Calculated properties

HSE06 gives an As vacancy near the interface of pseudomorphic Al0.25Ga0.75As on GaAs(001) (3.5 Å into the GaAs from interface 1, at a site bonded to 4 Ga) (remark: one site in one model) a net spin moment, q = +2 of 1 Bohr magnetons, a shortest Ga···Ga separation across the vacancy, charge state +2 of 4.24 Å and a Hirshfeld spin on the main spin-bearing atom, Ga, q = +2 of 0.21 Bohr magnetons.
ωB97M-V//r²SCAN+rVV10 gives the reaction Hf* + 4 F* + PMe3(g) → Hf vacancy + HfF4(PMe3)(g) at a top Hf atom (originally bonded to 6 F; already out on the surface, 6.3 Å from its lattice site) on fluorinated monoclinic HfO2(-111), with 18.3 F per nm² (in a rebuilt form of the surface, 1.31 nm² cell) (remark: not checked against measurements; the surface has many rebuilt forms, and lower ones may exist; the surface is metastable, as it has a lower form) a total reaction energy per atom removed of 1.66 eV.
r2SCAN gives a Zn atom (bonded to 4 O; 2.70 Å from the defect) at interstitial H (charge -1; as a hydroxyl; nearest metals Zn at 2.3 Å, Zn at 2.5 Å, Zn at 2.7 Å, In at 2.7 Å and In at 2.7 Å) in In-Zn-O in the amorphous phase (In:Zn at. ratio 1:3) (remark: such values missed their lab check; a learned potential made the glass; it may ionize in a larger cell; metals trap two of the electrons, and in HSE06 such forms are almost never as stable as charge +1) a C_Q (e²qQ/h) of ⁶⁷Zn of 23.6 MHz and an EFG asymmetry parameter η of 0.71.
CCSD(T)//ωB97X-D3(BJ) predicts that the gas-phase oxidative addition MoBr4 + CH4 → MoH(CH3)Br4 (remark: the same calculation in ωB97M-V missed its lab check on activation energies; its basis overbinds saddles with such heavy atoms, so the barrier is probably too low) has a ΔH‡ (298 K, singlet path, vs. separated reactants) of 188.4 kJ/mol.
r2SCAN gives arsenic at the Σ5 (210)[001] symmetric tilt grain boundary in bcc molybdenum (one solute atom per 0.89 nm²) (remark: only its sign was checked against measurements) a Rice-Wang embrittlement energy per solute atom, signed negative for embrittlers and positive for cohesion enhancers, solute at its lowest-energy site on either fracture surface of -1.90 eV and a change in the Griffith work of interfacial separation due to the solute (most stable site on either fracture surface) of -0.34 J/m².
HSE06 gives a tin–copper defect pair (Sn_Zn–Cu_Zn) in wurtzite zinc monoxide [P63mc] (charge +2, spin 1/2, about C1 symmetry, nucleus: O with 1 Cu at 1.90 Å and 3 Zn at 1.97 to 2.00 Å, 1.9 Å from the atom with the most spin) an oxygen-17 hyperfine interaction tensor eigenvalue closest to zero of 0.03 MHz, a ¹⁷O principal hyperfine coupling constant (middle by magnitude) of 0.95 MHz, a largest-magnitude principal value of the ¹⁷O hyperfine tensor of -28.8 MHz and a core-polarization contribution to the ¹⁷O isotropic hyperfine coupling constant of 7.65 MHz.
HSE06 ΔSCF on r²SCAN geometries predicts that a titanium–chlorine defect pair (Ti_Si–Cl_C) in 4H-carborundum (4H polytype, charge +3, on the C site with 4 Si at 1.89 Å and the Si site with 4 C at 1.88 to 1.89 Å, atom: Cl with 3 Si at 2.29 to 2.30 Å and 1 Ti at 2.53 Å, part of the defect) (remark: such values missed their lab check, which had only other elements) has a Cl 2p XPS chemical shift vs. Cl on the C site (q = +3) of -0.18 eV.
r²SCAN+rVV10 gives the band of the skeletal bend at C bonded to Mo and O (mixed with the skeletal bend at Mo bonded to five C and N; one mode per cell) at the reacting site after the step Mo(CO)6 → Mo(CO)5* + CO on β-Si3N4(0001) with 6.0 NH2/nm² and 6.0 NH/nm² (1.5 nm² cell) (remark: the product may have lower forms) a fraction of the band's vibrational character from the assigned motion of 61 %.
HISS predicts that B on Si's site next to a vacancy of Si in zinc-blende SiGe [F-43m] (an ordered alloy, net spin 1 μB at charge -2 and 0 μB at charge -3) (remark: the spin is unsure; the same atoms are lower as another defect; a lower electronic state was found; the pair isn't bound at some charges; such values missed their lab check) has an energy released on relaxing charge state -2 from the equilibrium geometry of charge state -3 to its own of 0.19 eV, a mean number of phonons emitted (Huang–Rhys factor) on relaxing in charge state -2 from the charge -3 geometry of 15, an accepting-mode phonon energy ħΩ for charge state -2, along the -2/-3 configuration coordinate of 13 meV, an energy released on relaxing charge state -3 from the equilibrium geometry of charge state -2 to its own of 0.20 eV, a mean number of phonons emitted (Huang–Rhys factor) on relaxing in charge state -3 from the charge -2 geometry of 16 and an accepting-mode phonon energy ħΩ for charge state -3, along the -2/-3 configuration coordinate of 13 meV.
PBEsol gives polar orthorhombic (Pca21) HfO2 with Tb on 6.25% of the cation sites and compensating vacancies on 1.56% of the O sites (stress-free, one quasi-random Hf30Tb2O63 cell, single domain, axis 1 the long one and 3 along the polarization as counted from fluorite) (remark: not checked against measurements) a piezoelectric tensor component e33 of -1.31 C m⁻², a piezoelectric tensor component e31 of -1.34 C m⁻², a piezoelectric tensor component e32 of -1.37 C m⁻², a piezoelectric tensor component e15 of -0.20 C m⁻² and a piezoelectric tensor component e24 of 0.65 C m⁻².
PBEsol on r²SCAN geometries predicts that an Co atom inserted into amorphous MgSiO3 (Fermi level at mid-gap) (remark: not checked against measurements; a learned potential made the glass) has a lowest-energy charge state of 1 e.
LDA predicts that zinc blende AlN with Li on 4.17% of the cation sites and Si on 8.33% of the cation sites (stress-free, one quasi-random Al42Si4Li2N48 cell) (remark: not checked against measurements) has a relative energy with respect to the wurtzite phase of 72.2 meV per formula unit.